With r2SCAN+rVV10, we obtain for a 2D sheet of SnTiSSe3 (remark: doubtful) a workfunction of 6.03 eV.
With vdW-DF3-opt2, we obtain for Mo6NbTa5(001) surface (Immm) (film 20.3 angstroms in thickness) a workfunction of 4.82 eV.
With r²SCAN, we obtain for gadolinium ditelluride(100) surface (P4/nmm) (film 4.4 angstroms in thickness) a workfunction of 5.48 eV.
Calculations on Au3BaSi(11-20) surface (R3m) (film 16.9 angstroms in thickness) with PBEsol (remark: doubtful: the cells may differ in a second way, such as a distortion that only some of them made, so their differences needn't come from the stated change) yield a workfunction of 4.23 eV.